Calculated properties

detachment of the CCHCHCHCHCH ring from Mo(cyclo[CCHCHCHCHCH])* on Mo(111), with both the ring and Mo remaining adsorbed by RPBE//rev-vdW-DF2 (remark: this method puts whole depositions too far uphill) => ΔEr (each adsorbed species calculated separately) 0.77 eV
hexagonal molybdenum monophosphide (0001) (P-6m2), WC structure, slab thickness 15.9 Å, relaxed in a 1×1 cell, interlayer spacing 1.59 Å at the cut, P and Mo terminations on opposite surfaces by r²SCAN => E_vac − EF (on the side cut with P outermost) 5.65 eV, E_vac − EF (on the side cut with Mo outermost) 4.12 eV
gaseous GeBr, name: bromogermylidyne radical by ωB97X-D3(BJ) => d(Ge–Br) 2.313 angstrom
isolated neutral H–Zn diatomic system, for the lowest state found, signed by the polarity of the zinc end by scalar-relativistic r²SCAN => dipole at 0.05 Å internuclear separation -0.22 D, dipole at 0.07 Å internuclear separation -0.27 D, dipole at 0.1 Å internuclear separation -0.30 D, dipole at 0.125 Å internuclear separation -0.31 D, dipole at 0.15 Å internuclear separation -0.33 D, dipole at 0.2 Å internuclear separation -0.37 D
the gas-phase dissociative electron attachment e⁻ + Ir(PF3) → Ir + PF3⁻ by PBE0-D3(BJ)//ωB97X-D3(BJ) (remark: not checked against measurements; includes a large, rough spin-orbit shift) => 0 K thermochemical threshold energy 2.77 eV
monoclinic ZrO2 (P21/c), Si on Zr's site, net spin 1 μB at charge +1 and 0 μB at charge 0, in a metastable form at charge 0 by DD-r²SCAN (remark: it has rearranged away from the named sites; such values missed their lab check) => vertical transition energy for radiative electron capture, initial charge state +1 2.98 eV, E_abs for electron photoemission to the conduction band from q = 0 (vertical) 5.90 eV
N-substituted o-HfO2 (Pca2₁, polar) with N on 3.12% of anion sites and compensating vacancies on 1.56% of O sites, Hf32O61N2 cell, single-domain (001) film at +2% equibiaxial strain, index 1 for the long axis and 3 for the direction of polarization with respect to fluorite by r²SCAN (remark: not checked against measurements) => C11 252 GPa, C22 379 GPa, C33 379 GPa, C23 113 GPa, C13 69 GPa, C12 76 GPa
reaction Ir(CH2CHCHCH2)Cp(g) + 15/2 chd(g) → Ir(s) + 17/2 C6H6(g) + 4 H2(g) + 3 CH4(g), chd: 1,3-cyclohexadiene by rev-vdW-DF2 (remark: this method missed its lab check, putting depositions too far uphill) => ΔE_rxn (electronic) -6.46 eV, ΔG at 200 °C with each gas at 1 bar -11.32 eV, ΔG at 300 °C with each gas at 1 bar -12.13 eV, ΔG at 400 °C with each gas at 1 bar -12.96 eV
bond-breaking step that turns adsorbed NiI2 into adsorbed NiI plus iodine adatom on Al/Ni-terminated NiAl(110) by r²SCAN+rVV10//rev-vdW-DF2 (remark: this method puts whole depositions too far uphill) => ΔEr (each adsorbed species calculated separately) 0.25 eV
the reaction CH3C* → CH2C* + H* on Si-terminated NbSi2(10-12) by rev-vdW-DF2 (remark: the barrier may be too low, as DFT didn't follow the whole path) => dTS(C-H), breaking bond 1.62 angstrom, ν‡ (magnitude of the imaginary frequency, fixed slab) 752 cm^-1, net Bader charge of the adsorbate at the transition state -1.61 e, zero-point energy correction to the forward activation energy -0.16 eV
gas-phase reaction MoCl5(SMe) → MoCl5 + SMe by a collision-limit estimate on CCSD(T)//PBE0-D3(BJ) (remark: not checked against measurements) => log10 of an upper bound on the high-pressure rate constant in s⁻¹ at 200 °C 8.3, log10 of an upper bound on the high-pressure rate constant in s⁻¹ at 300 °C 10.0, log10 of an upper bound on the high-pressure rate constant in s⁻¹ at 400 °C 11.1
amorphous Ga-Zn-O with Ga:Zn = 1:1, O atom (neighbours Ga at 1.82 Å (which has 3 O), Ga at 1.85 Å (4 O), Zn at 2.10 Å (4 O); 1.46 Å from the defect) at an O vacancy (charge +1; the missing O was bonded to 3 Ga; nearest metals Ga at 1.8 Å, Ga at 2.0 Å, Ga at 2.1 Å, Zn at 3.3 Å and Zn at 3.6 Å) by HSE06 on r²SCAN geometries (remark: not checked against measurements; a learned potential made the glass; this form is never the stable one in HSE06) => isotropic component of the ¹⁷O hyperfine tensor -54.6 MHz, ¹⁷O HFC tensor principal value of least magnitude -37.3 MHz, intermediate-magnitude principal component of the oxygen-17 hyperfine interaction -38.1 MHz, principal value of A(¹⁷O) with the largest magnitude -88.5 MHz
single Ru adatom on Sn-substituted Ta(110) (Sn in 1/4 of the top layer) by transition-state theory on PBEsol with r²SCAN+rVV10's prefactor (remark: not checked against measurements; probably depends on the cell's size; the added element's arrangement is assumed) => adatom hop rate per path along the easy diffusion direction at 25 °C 3e-15 s⁻¹, adatom hop rate per path along the easy diffusion direction at 100 °C 7.7e-10 s⁻¹, adatom hop rate per path along the easy diffusion direction at 250 °C 0.0011 s⁻¹, adatom hop rate per path along the easy diffusion direction at 400 °C 2.9 s⁻¹
Al2O3/Si(001) interface, mean line of the regular O atoms inside the amorphous Al2O3 in a stack by PBEsol on HSE06 geometries (remark: one small model of the interface) => standard deviation of the initial-state O 1s core-level shift across atoms 0.49 eV
methylated amorphous SiO2 (a model of SiOCH), with 2.8 Si-CH3 and 1.4 OH per nm², inhibitor layer of ethanol (bound by EtOH → C2H5O* + H*, opening a bond of the surface), 1.45 nm² cell, 0.7 molecules per nm² by r²SCAN+rVV10 (remark: one patch of a glass that a learned potential made; sensitive to the site; the slab may have a lower form; this layer may not form) => mean O-Si bond length to the surface 1.64 angstrom, mean Bader (QTAIM) charge of a molecule's largest adsorbed fragment -0.83 e, change in the cell's dipole moment from the uninhibited surface (positive if its positive end points outward) 0.31 e Å
bond-breaking step that turns adsorbed CH3OH into adsorbed CH3O plus hydrogen adatom on Al/Ir-terminated IrAl(110) by rev-vdW-DF2 (remark: not checked against measurements) => ΔEr (each adsorbed species calculated separately) -0.70 eV
amorphous Al2O3 with 7.2 OH/nm², reaction [C4H10O3Si]H* + MoCl5 → [C4H10O3Si]MoCl4* + HCl at a full inhibitor layer of butyltrihydroxysilane (bound by Si(nBu)(OH)3 + OH* → SiC4H11O3* + H2O; 3.6 per nm²), less one molecule per cell,, 10 Pa gas pressure, 1.11 nm² cell by transition-state theory on rev-vdW-DF2//r²SCAN+rVV10 (remark: not checked against measurements; one patch of a glass that a learned potential made; the reference layer relaxed to a lower form; the slab has a lower form; with estimated vibrations) => log k (base 10, k in s⁻¹) for the surface reaction from the adsorbed state at 400 °C 6.7
HfF4 (-111) surface, ligand transfer F* + Hhfac → hfac* + HF, which hands hfac to a top Hf atom (originally bonded to 6 F), A = 1.78 nm² per surface cell by transition-state theory on ωB97M-V//r²SCAN+rVV10 (remark: r2SCAN+rVV10 missed its lab check on barriers) => log10 k_ads→TS (s⁻¹) at 150 °C, adsorbed state as reactant 4.0, log10 k_ads→TS (s⁻¹) at 250 °C, adsorbed state as reactant 5.6, log10 k_ads→TS (s⁻¹) at 350 °C, adsorbed state as reactant 6.7
wet-etch step in which aqueous HF2⁻ breaks the Si-O bond of SiF2-O in a SiF2O(SiH2O) ring model of strained SiO2, 3 additional explicit H₂O, etchant at 1 mol L⁻¹, associative reaction path by LC-ωPBE-D3(BJ)/SMD//B3LYP-D4 (remark: this method missed its lab check) => Gibbs free energy of the reactant complex relative to the separated reactants at 25 °C 29.9 kJ mol⁻¹, ΔG for forming the first intermediate, an adduct, from the separate reactants at 25 °C -38.5 kJ mol⁻¹, G(TS2, 2 H transfers) − G(separated reactants) at 25 °C -36.5 kJ mol⁻¹, second-intermediate free energy referenced to the free reactants (adduct, 25 °C) -52.3 kJ mol⁻¹, Gibbs energy of the third transition state relative to the separated reactants (Si-F forms, Si-O breaks and 4 H transfers, 25 °C) -15.7 kJ/mol, ΔG of the product complex vs. separated reactants (25 °C) -135.2 kJ mol⁻¹
one Li atom on free-standing monolayer 1H-WSe2 with one Se vacancy in the upper face by rev-vdW-DF2 on r²SCAN+rVV10 geometries (remark: not checked against measurements; the path crosses beside the opening) => penetration barrier from above, relative to the landing site 3.73 eV, crossing barrier from the lower face to the upper face, with the landed adatom as initial state 3.26 eV
an isolated pair of neutral Fe and Hf atoms, lowest electronic state found, spin-unrestricted by scalar-relativistic CCSD(T) (remark: unlike r2SCAN's) => N↑ − N↓ at 0.3 Å separation 2
an interstitial O2 molecule in amorphous In-Ga-Zn oxide (In:Ga:Zn = 2:1:3), at a site beside a void where it rests at charge 0 as a triplet O2 molecule, with O bonded to no metal, and O bonded to no metal by HSE06 (relaxed in HSE06) (remark: a learned potential made the glass; not checked against measurements, and a related check on crystals missed; one site in one model) => transition level ε(0/2-) measured down from the CBM 0.41 eV, transition level ε(0/-) measured down from the CBM 0.20 eV, transition level ε(-/2-) measured down from the CBM 0.62 eV
gaseous Si(GeH3)(OMe)3, name: (germyl)trimethoxysilane by ωB97M-V without VV10//ωB97X-D3(BJ) (remark: not checked against measurements) => static isotropic electronic polarizability α_iso 16.0 Å³
otherwise H-covered (000-1) surface of 4H-SiC, reaction NH3(g) → NH2* + H* (dissociative adsorption) at two neighbouring top atoms (bare C and bare C), lateral cell area of 0.98 nm² by rev-vdW-DF2//r²SCAN+rVV10 (remark: r2SCAN+rVV10 missed its lab check on barriers; a spin crossing wasn't calculated) => activation energy from the adsorbed state 0.02 eV, ETS relative to separated reactants -1.22 eV, ΔE‡_rev 1.87 eV
La_Hf in the Pt(111)–m-HfO2(010)–Pt(111) capacitor stack, 10.5 angstrom from the electrode's outer atomic plane at interface no. 2, inside monoclinic HfO2, bonding partners 7 O, 9.4×10¹³ per square centimetre by r²SCAN (remark: one site in one model) => charge state at the electrode Fermi level -1 e, ΔN_Bader of the electrode due to the defect (positive for electrons gained) -0.37, charge state of the La atom by Bader charge partitioning 2.14 e, shortest bond length of the La atom, to O 2.25 angstrom
borophosphosilicate glass (BPSG) with 3 B and 2 P atoms per 14 Si atoms (Si28B6P4O75 cell), reaction B-O + H2O → B-OH + H-O of one molecule with one B-O bond, at one 1.38 Å bond picked as typical, with the attacked B bonded to 3 O, and the leaving O to 1 B and 1 P at an angle of 142° to the bond, before the molecule comes by r²SCAN+rVV10 (remark: the glass is a bond-switching model) => partial charge of the attacked boron from Bader analysis 2.43 e, AIM charge on the departing oxygen atom -1.59 e
Al(C6H15N)Br3(cr) (SMILES code CCN(CC)CC for C6H15N), molecular crystal, space group Pna21, 4 formula units per primitive cell, an ordered model of a disordered crystal by PBE0-D4//rev-vdW-DF2 (remark: the same calculation in rev-vdW-DF2 missed its lab check on differences between like compounds) => energy of sublimation in the static-lattice approximation 106.2 kJ mol⁻¹, ΔH_subl at 298 K (est., static energy less 2RT) 101.2 kJ mol⁻¹, D4 term of the sublimation energy excluding zero-point and thermal effects 91.0 kJ mol⁻¹
antipolar Pbca Hf0.5Zr0.5O2 co-doped with 6.25% Gd and 3.12% Ge on the cation sublattice and charge-compensated by 1.56% vacancies on the O sublattice, fully relaxed Zr15Hf14Gd2GeO63 supercell, one special quasi-random structure by r²SCAN+rVV10 => cell volume per cation 33.55 Å³
ZnTe (F-43m), Ru on Zn's site, with the pure elements as reservoirs by HSE (remark: a hybrid suits this metal reservoir poorly; not checked against measurements) => formation energy (EF = Eg/2) 2.42 eV, defect charge state q (EF at midgap) -1 e, formation energy at the VBM for charge state +1 2.06 eV, formation energy at the VBM for charge state 0 2.56 eV, formation energy at the VBM for charge state -1 3.58 eV
H-covered Al(111) at a coverage of 4.8 H atoms/nm², starting from the clean surface, A = 0.83 nm² per surface cell by r²SCAN+rVV10 (remark: a rebuilt layer, which a real surface needn't reach) => ⟨q_Bader⟩ before modification, lifted surface Al bonded to 3 added H 0.01 e, mean Bader charge of lifted surface Al bonded to 3 H from the added atoms, after modification 2.00 e, mean length before the modification step of the back bonds to aluminum that remain intact, at a lifted surface aluminum atom bonded to 3 of the added hydrogen atoms 2.820 angstrom, mean Al–Al back-bond length after modification (intact bonds, lifted surface Al bound to 3 added H) 2.611 angstrom
cubic copper (Fm-3m), isolated 0.76 nm thick (110) slab, 6 layers of atoms, upper face decorated with ordered hydrogen adatoms at an areal density of 5.5 nm⁻² by PBEsol on rescaled r²SCAN geometries (remark: not checked against measurements) => adsorption energy per H atom relative to ½ H2 (negative = bound, no ZPE) -0.34 eV
gaseous ZrCl(OEt), name: chloro(ethoxo)zirconium by ωB97M-V//ωB97X-D3(BJ) (remark: a ground state's spin is unsure) => anion relaxation energy (E_relaxed − E_neutral geometry) -0.15 eV